Simulation summary

compound & space group & method & elastic shear modulus [GPa] & elastic modulus [GPa] \\
\hline
CeCo3B2 & P6/mmm & r2SCAN & 125 & 311 \\
Tl$_2$MgSnSe$_4$ & I$\bar{4}$2m & r²SCAN+rVV10 & 16 & 41 \\